Simulation summary

| crystal | space group | method | largest on-site spin moment (sphere-integrated) [μ_B] |
|---|---|---|---|
| Hf3FeAl12 | P4/mmm, #123 | DFT-r2SCAN | 2.07 |